Simulation summary

| formula | system | theory | remark | result |
|---|---|---|---|---|
| a free-standing (001) film of 8 cation layers cut from tetragonal (P42/nmc) HfO2 | indexed on a 3.6 × 3.6 × 5.2 Å cell, bare | HSE06 on r2SCAN+rVV10 geometries | not checked against measurements | surface energy per unit area (mean of both faces) 1.33 J m⁻²; energy above the bulk monoclinic (P21/c) polymorph 418.9 meV per cation; polymorph energy of the bulk from which the slab was cut, measured from the monoclinic (P21/c) bulk 154.7 meV per cation; absolute vacuum-level difference between the two surfaces 0.00 eV |
| free-standing (-111) slab of monoclinic (P21/c) ZrO2 with 5 cation layers | with 1 × (3 O replaced by 2 N) on each face per 44 Å² cell | PBEsol on r2SCAN+rVV10 geometries | not checked against measurements | surface energy per unit area (mean of both faces, relative to the crystal and free NH3 and H2O at 0 K) 2.82 J m⁻²; ΔE vs. bulk m-phase (P21/c) and free NH3 and H2O at 0 K 780.7 meV per cation; energy to replace 3 O of the bare film with 2 N, using NH3 and producing H2O (negative if favored) 4.810 eV; absolute vacuum-level difference between the two surfaces 0.00 eV |
| Pca2_1 Hf0.5Zr0.5O2 (001) slab in vacuum (6 cation layers) | polar axis c, Hf and Zr in alternate planes, with 4 H2O taken up on each face and 1 × (H⁺ taken off on the positive face and H⁺ added on the negative face) per 26 Å² cell | HSE06 on r2SCAN+rVV10 geometries | not checked against measurements | surface energy per unit area (mean of both faces, relative to the crystal and free H2O at 0 K) -0.73 J m⁻²; energy measured from the monoclinic (P21/c) bulk and a reservoir of free H2O at 0 K -133.9 meV per cation; polymorph energy of the bulk from which the slab was cut, measured from the monoclinic (P21/c) bulk 67.1 meV per cation |